compound & space group & method & result \\
\hline
Cd2RhF8 & C2/m & r2SCAN & average Bader charge of Cd 1.56 e; average Bader charge of Rh 2.05 e; average Bader charge of F -0.65 e \\
SrLaNi10 & Pmmm & r2SCAN & average Bader charge of Sr 1.29 e; average Bader charge of La 1.44 e; average Bader charge of Ni -0.27 e \\
ScCl$_{4}$ & #12 & r2SCAN+rVV10 & average Bader charge of Sc 2.01 e; average Bader charge of Cl -0.50 e \\
Cs$_{6}$TlTe$_{4}$ & #186 & r2SCAN+rVV10 & average Bader charge of Cs 0.74 e; average Bader charge of Tl 0.32 e; average Bader charge of Te -1.19 e \\
La6US12 & R-3 & r2SCAN+rVV10 & average Bader charge of La 1.94 e; average Bader charge of U 2.21 e; average Bader charge of S -1.16 e \\
Ti$_{4}$Nb$_{2}$In$_{2}$C & #139 & r2SCAN & average Bader charge of Ti 1.10 e; average Bader charge of Nb 0.07 e; average Bader charge of In -1.20 e; average Bader charge of C -2.14 e \\
Ca$_{3}$Ga$_{3}$Si & #12 & r2SCAN & average Bader charge of Ca 1.33 e; average Bader charge of Ga -0.99 e; average Bader charge of Si -1.04 e \\
Al(SeO4)F & C2/c & r2SCAN & average Bader charge of Al 2.63 e; average Bader charge of Se 3.09 e; average Bader charge of O -1.21 e; average Bader charge of F -0.89 e \\
TaAu$_{3}$ & #187 & r2SCAN & average Bader charge of Ta 0.93 e; average Bader charge of Au -0.31 e \\
V$_{2}$Zn & #11 & r2SCAN & average Bader charge of V 0.26 e; average Bader charge of Zn -0.52 e \\
Y$_{3}$InTe & #11 & r2SCAN+rVV10 & average Bader charge of Y 1.27 e; average Bader charge of In -2.16 e; average Bader charge of Te -1.65 e \\
LaCoGa$_{4}$ & #51 & r2SCAN & average Bader charge of La 1.37 e; average Bader charge of Co -0.64 e; average Bader charge of Ga -0.18 e \\
Y$_{4}$SnBi$_{3}$ & #221 & r2SCAN+rVV10 & average Bader charge of Y 1.67 e; average Bader charge of Sn -1.70 e; average Bader charge of Bi -1.66 e \\
ordered BaGa$_{3.5}$Al$_{0.5}$ & #115 & r2SCAN & average Bader charge of Ba 1.20 e; average Bader charge of Ga -0.45 e; average Bader charge of Al 0.74 e \\
AgF$_{2}$ & #64 & r2SCAN & average Bader charge of Ag 1.29 e; average Bader charge of F -0.64 e \\
MnFe$_{14}$Co & #65 & r2SCAN & average Bader charge of Mn 0.27 e; average Bader charge of Fe 0.00 e; average Bader charge of Co -0.30 e \\
CuZr4Te8 & F-43m & r2SCAN+rVV10 & average Bader charge of Cu 0.24 e; average Bader charge of Zr 1.75 e; average Bader charge of Te -0.91 e \\
Rb2Ni(H2P2O7)2·2H2O & P-1 & r2SCAN+U & average Bader charge of Rb 0.91 e; average Bader charge of Ni 1.45 e; average Bader charge of H 0.66 e; average Bader charge of P 3.87 e; average Bader charge of O -1.50 e \\
AgRhSe$_{4}$ & #10 & r2SCAN & average Bader charge of Ag 0.40 e; average Bader charge of Rh 0.33 e; average Bader charge of Se -0.18 e \\
C$_{13}$H$_{14}$Cl$_{2}$N$_{2}$Pb & #11 & r2SCAN+rVV10 & average Bader charge of N -1.34 e; average Bader charge of H 0.05 e; average Bader charge of Pb 1.33 e; average Bader charge of C 0.16 e; average Bader charge of Cl -0.71 e \\
NaPdGaO$_{4}$ & #74 & r2SCAN & average Bader charge of Na 0.87 e; average Bader charge of Pd 1.46 e; average Bader charge of Ga 1.96 e; average Bader charge of O -1.07 e \\
Sr$_{2}$Rh$_{4}$SbAs$_{3}$ & #115 & r2SCAN & average Bader charge of Sr 1.40 e; average Bader charge of Rh -0.52 e; average Bader charge of Sb 0.26 e; average Bader charge of As -0.32 e \\
CaHf$_{2}$Pt$_{2}$ & #139 & r2SCAN & average Bader charge of Ca 1.41 e; average Bader charge of Hf 1.53 e; average Bader charge of Pt -2.23 e \\
Y$_{4}$In$_{3}$Te$_{8}$ & #12 & r2SCAN+rVV10 & average Bader charge of Y 1.84 e; average Bader charge of In 0.58 e; average Bader charge of Te -1.13 e \\